DFT results

[HSE06] monoclinic HfO2 in P21/c, interstitial F, charge -1: distance between F and its nearest Hf neighbour = 2.12 Å, F–Hf stretching force constant for the nearest Hf atom = 5.4 eV/Å², separation of fluorine from its 2nd nearest neighbouring hafnium atom = 2.21 Å, radial F–Hf force constant k_r (2nd closest neighbouring Hf atom) = 2.2 eV/Å², distance between F and its nearest O neighbour = 2.24 Å, F–O stretching force constant for the nearest O atom = 7.7 eV/Å²